At the CCSD(T)//ωB97X-D3(BJ) level, gaseous Ru(C2H4) (name: (ethylene)ruthenium) (remark: not checked against measurements) shows an IP_vert of 6.90 eV, an AIE of 6.81 eV, an electron affinity at the fixed neutral geometry of 0.55 eV, an EA_ad of 0.57 eV and an anion vertical detachment energy of 0.55 eV.
At the rev-vdW-DF2//r2SCAN+rVV10 level, the reaction Si-H* + SiH3Cl → Si-Cl* + SiH4 on H/Si(100)-(2×1) at one H per dimer atom (1.18 nm² supercell) (remark: not checked against measurements) shows a reaction energy to the adsorbed products, relative to the separated reactants of -0.24 eV, a reaction energy including product desorption, relative to the separated reactants of -0.10 eV and a reaction energy for desorption of the gaseous product of 0.14 eV.
According to LAK on r2SCAN geometries, a Zn atom (bonded to 4 O; 3.27 Å from the defect) at an O vacancy (charge +2; the missing O was bonded to 1 In and 2 Ga; nearest metals In at 2.5 Å, Ga at 2.6 Å, Ga at 2.8 Å, Zn at 3.3 Å and Zn at 3.3 Å) in InGaZnO$_4$ (amorphous, low density, 4.75 g/cm³) (remark: such values missed their lab check; a learned potential made the glass) has a ⁶⁷Zn quadrupolar coupling constant C_Q of 25.1 MHz.
At the HSE06 level, a single oxygen vacancy flanked by 2 N that substitute for 2 O, near the interface of amorphous Al$_2$O$_3$ on amorphous InGaZnO$_4$ (in the amorphous InGaZnO$_4$, 1.5 Å away from interface 1) (remark: one site in one model; the glass itself may hold the carrier; the defect moves or rebonds away from this site; this method missed its lab check) shows a thermodynamic charge-state transition energy (+4/+3) measured from the valence band top of amorphous InGaZnO$_4$ of 0.95 eV.
At the r2SCAN level, a free-standing 0.43 nm diameter [110] nanowire of niobium monoarsenide (NbAs) (I4$_1$md, No. 109) (longitudinal transport at 300 K, one 4-atom Nb$_2$As$_2$ unit per period) (remark: not checked against measurements; magnetic here, unlike the bulk, perhaps spuriously) shows a G$_{ball}$ of 1.50 G₀, a Sharvin conductance per unit area of 0.804 ×10¹⁵ S/m², a ratio of ballistic conductance per cross-sectional area to that of the bulk of 14.3, a σ/σ$_{bulk}$ (same constant τ) of 28.9 and a percentage of ballistic conductance carried by majority-spin electrons of 67 %.
According to r2SCAN on r2SCAN+rVV10 geometries, a surface O atom (bonded to Si, and to Al of the adsorbate; 0.3 Å below the adsorbate-free surface's top heavy atom) beside the adsorbed product of the step O-AlMe(OiPr)* + O3 → O-Al(OiPr)(OOOMe)* (earlier: AlMe2(OiPr) monomer binds at O-H and loses Me as CH4) on α-cristobalite SiO$_2$(101) slab with single (Q3) silanols at a coverage of 4.9 nm⁻² (coverage 0.61 × 10¹⁴ cm⁻²) (remark: the product may have lower forms) has a ground-state q$_{Bader}$(O) of -1.62 e and a Bader atomic charge q(O) in the core-hole final state, hole charge counted of -0.88 e.
At the ωB97X-D3(BJ) level, the reactant complex of the gas-phase protolysis Ir(EtCp)(chd) + HCl → Ir(chd)Cl + EtCpH (singlet; EtCpH: 1-ethylcyclopentadiene, chd: 1,3-cyclohexadiene) shows a H-C bond distance (bond that forms during the reaction) of 2.65 Å and a Mayer bond order of the H–C bond formed in the reaction of 0.00.
At the LDA on r2SCAN+rVV10 geometries level, Sr dopant on the Hf site at the 180° (010) domain wall in orthorhombic Pca2_1 Hf$_{0.5}$Zr$_{0.5}$O$_2$ (tetragonal pattern preserved, polar layers aligned, layered cation ordering alternating along c, charge state -2, defect at (0, 0, 0) in the nonpolar parent cell, one defect per 53 Å² of wall area) (remark: not checked against measurements; the wall slides freely from some places; the wall is held partway through a step, so it depends on the defects' spacing; uncorrected for its images' field, which can attract the wall) shows a defect binding energy at the domain wall, where positive values favour binding of 0.350 eV.
At the r2SCAN level, P trapped at a vacancy of Si in titanium disilicide (TiSi$_2$) (Fddd, No. 70) (P coordinated by 5 Ti and 9 Si) shows a partial charge on phosphorus from Bader analysis of -1.15 e and a V$_{Bader}$(P) of 17.5 Å^3.
According to RPBE, W at the (21$\bar{3}$1) twin interface of hcp Ru (areal solute density 1/0.93 nm⁻²) (remark: the same calculation in r2SCAN missed its lab check) has a ΔE$_{seg}$ for the most stable segregation site, bulk Ru substitutional reference (negative = attractive) of -0.21 eV.
At the r2SCAN+rVV10 level, layered hexagonal AlN alloyed with In (16.7% of the cation sublattice), flat layers imposed (on a wurtzite-phase (0001) template at -2% epitaxial strain, single quasirandom Al$_{40}$In$_8$N$_{48}$ supercell) shows an effective coordination number of Al of 3.2, an average length of bonds to Al of 1.781 Å, an effective coordination number of In of 3.3, an average length of bonds to In of 1.999 Å, an effective coordination number of N of 3.1 and an average length of bonds to N of 1.798 Å.
At the DD-PBE0 on r2SCAN geometries level, an extra Ru atom in amorphous HfAl2O5 (charge 0, mean over cells) (remark: not checked against measurements; a learned potential made the glass; an electronic state is unsure; a lower path may be missing; a saddle is unconfirmed) shows a migration barrier over 10 Å from the lowest-energy site of 3.03 eV.
According to HSE06-D3//r2SCAN+rVV10, SiH3(NMe2) adsorbed on bare wurtzite ZnO(10-10) (associative (non-dissociative) adsorption at 0.75 nm⁻²) (remark: not checked against measurements; at best metastable, as a reacted form is lower in r2SCAN+rVV10) has an adsorbate binding energy E$_b$ (more negative = stronger binding) of -1.58 eV.
At the LAK level, AlAu (P2$_1$/m, No. 11) (remark: not checked against measurements) shows an A$_{FS}$ (sum of spin-up and spin-down) of 22.4 Å⁻², an average carrier speed at the Fermi level of 11.9 ×10⁵ m/s and a N(E$_F$) of 0.212 states/(eV atom).
According to ωB97M-V/SMD//B3LYP-D4, the intermediate in the aqueous cleavage of the Si-Si bond of Si(GeH3)2(OH)-SiH3 (a cluster model of SiGe) by water (3 further explicit waters, in pure water, direct path with no adduct; at this point: with the bond broken and a new group on the center) has a partial charge on the central Si from IAO population analysis of 1.09 e and an IAO-derived partial atomic charge on the Si being displaced of -0.19 e.
At the r2SCAN+rVV10 level, Si$_{0.5}$Ge$_{0.5}$(100)-(2×1) with one Cl per dimer atom, after substituting F for 6.5 Cl per nm² (1.23 nm² surface cell) (remark: a rebuilt layer, which a real surface needn't reach; one random arrangement of the alloy) shows a mean Bader charge of lifted surface Si bonded to 3 F from the added atoms, before modification of 1.05 e, a mean Bader charge after the modification, lifted surface Si bonded to 3 F of the added atoms of 2.60 e, a ⟨d(Si–Ge)⟩ before modification (unbroken back bonds, lifted surface Si bound to 3 added F) of 2.461 Å and an average length of the intact Si–Ge back bonds after surface modification (lifted surface Si bonded to 3 added F) of 2.345 Å.
At the LDA level, wurtzite Al$_{0.75}$Sc$_{0.25}$N with 18.8% Zn on the cation sublattice compensated by V_N on 6.25% of N sites (zero stress, one Al$_{27}$Sc$_{12}$Zn$_9$N$_{45}$ special quasirandom structure (SQS)) (remark: not checked against measurements) shows an a lattice parameter of 3.249 Å and a lattice constant c of 4.993 Å.
According to DLPNO-CCSD(T)/CBS//B3LYP-D4 plus ωB97M-V/SMD solvation with no outer waters, the complexation reaction [Si(OH)$_4$] + C$_6$H$_8$O$_7$ ⇌ [Si(C$_6$H$_6$O$_7$)(OH)$_2$(H$_2$O)] + H$_2$O in aqueous medium (ligand, in any protonation state: citrate) (remark: not checked against measurements, and ωB97M-V/SMD's mean absolute error on binding constants is 8.1 log units) has a log10(K$_{eq}$) at T = 25 °C of -3.8.
According to r2SCAN+rVV10, wurtzite AlN with Zn on 4.17% of the cation sites and Hf on 4.17% of the cation sites (stress-free, one quasi-random Al44Zn2Hf2N48 cell, single domain) has a clamped-ion contribution to the piezoelectric constant e33 of -0.48 C/m2, a relaxed-ion minus clamped-ion piezoelectric constant e33 of 2.11 C/m2 and a clamped-ion elastic stiffness constant c33 of 458 GPa.
At the optB88-vdW//rev-vdW-DF2 level, atomic H adsorbed on Mo(110) precovered with 5.3 Br per nm² (1.12 nm² cell) (remark: the same calculation in rev-vdW-DF2 missed its lab check on clean surfaces) shows a ΔE$_{form}$, H$_2$(g) reference of -0.53 eV and a change in adsorption energy relative to the clean surface (positive = weaker binding) of 0.14 eV.
At the PBE0-D3(BJ)/SMD//B3LYP-D4 level, the wet-etch step in which HF in water breaks the B-N bond of the SiBN cluster model B(OH)$_2$-NHSiH$_3$ (associative pathway, 3 additional explicit waters, etchant concentration 1 mol/L) (remark: this method missed its lab check) shows a relative Gibbs energy of the post-reaction complex (25 °C, separated reactants as zero) of -0.7 kJ/mol.
According to PBE0-D3(BJ)/SMD//B3LYP-D4, Si–N bond cleavage in Si(OH)$_3$-NHSiH$_3$ (silicon nitride cluster model) via acid hydrolysis with aqueous H$_3$O⁺ (associative pathway, 3 additional explicit waters, etchant concentration 1 mol/L) (remark: this method missed its lab check; ωB97M-V's Si-N barriers are far below those from measured etch rates) has an activation free energy at 25 °C (largest rise from the reactants or any earlier minimum) of 43.1 kJ/mol and a log10 of the Eyring rate constant per bond (s⁻¹) at 25 °C and 1 M etchant of 5.2.
According to harmonic transition-state theory on RPBE//rev-vdW-DF2, the reaction MoH2Cp2* → MoH2(cyclo[CCHCHCHCH])(Cp)* + H* on Si-terminated Mo5Si3(110) (remark: the saddle has no imaginary mode on a rigid slab) has a log10 of the reverse rate constant in s⁻¹ at 300 °C, per site at unit coverages of 0.2 and a log10 of the probability of reaction per surface impingement from the gas at 300 °C of -13.6.
According to r2SCAN on r2SCAN+rVV10 geometries, one Xe atom in SiN:H (amorphous, H content 20 at.%, model Si$_{44}$N$_{62}$H$_{26}$) (at the bottleneck of one cell, in a ring of 7 Si and 7 N atoms, centered 1.71 Å from the nearest atom of the unperturbed glass, shortest contact Xe–H 2.51 Å) (remark: not checked against measurements; the glass is a bond-switching model; bonds of the glass change) has an E$_a$ for permeation (highest transition state on the easiest route through the glass vs. the free gas) of 6.42 eV and an activation energy for diffusion, from the most stable site to the top of the easiest path through the glass of 4.62 eV.